Computed values

TiN (Fm-3m), free-standing 1.83 nm thick (111) film, 15 atomic layers, both faces Ti-terminated / r²SCAN (remark: magnetic here, unlike the bulk, perhaps spuriously) / optimized spacing between layers 1 and 2, counted from the top surface 1.125 angstrom / optimized spacing between layers 2 and 3, counted from the top surface 1.221 angstrom / optimized spacing between layers 3 and 4, counted from the top surface 1.251 angstrom